Computed values

With ωB97M-V//r2SCAN+rVV10, we obtain for Al(NMe2)3 adsorbed on α-quartz SiO2(0001) with 9.7 geminal silanols per nm² (coverage 0.70 × 10¹⁴ cm⁻², molecular state) (remark: the same calculation in r2SCAN+rVV10 missed its lab check; counts from the monomer, though the vapour can be largely dimers; at best metastable, as a reacted form is lower in r2SCAN+rVV10) an E$_{slab}$+ads − E$_{slab}$ − E$_{ads}$,free of -0.40 eV.

With RPBE-D3//r2SCAN+rVV10, we obtain for H2Se adsorbed on fluorinated monoclinic HfO2(-111), with 18.3 F per nm² (coverage 0.76 per nm², intact) (remark: not checked against measurements; the surface is metastable, as it has a lower form; a bond of the surface opens) an E$_{slab}$+ads − E$_{slab}$ − E$_{ads}$,free of -0.38 eV.

Calculations on AlCl3 on a Si(100)-(2×1) slab whose dimer atoms each carry one F (adsorbed as the whole molecule, 0.85 per square nanometre) with ωB97M-V//r2SCAN+rVV10 (remark: not checked against measurements; counts from the monomer, though the vapour can be largely dimers; at best metastable, as a reacted form is lower in r2SCAN+rVV10) yield an E$_{slab}$+ads − E$_{slab}$ − E$_{ads}$,free of -1.16 eV.

With HSE06-D3//r2SCAN+rVV10, we obtain for ZnEt2 adsorbed on bare α-Al2O3(0001) (coverage 0.73 per nm², intact) (remark: not checked against measurements; at best metastable, as a reacted form is lower in r2SCAN+rVV10) an E$_{slab}$+ads − E$_{slab}$ − E$_{ads}$,free of -2.33 eV.

Calculations on NH3 adsorbed on Ru(0001) precovered with 1.3 chd per nm² (1.59 nm² cell, chd: 1,3-cyclohexadiene) with r2SCAN+rVV10//rev-vdW-DF2 (remark: the same calculation in rev-vdW-DF2 missed its lab check on clean surfaces; the search may have missed a lower arrangement of the layer) yield a chemisorption or physisorption energy (negative if bound) of -1.11 eV.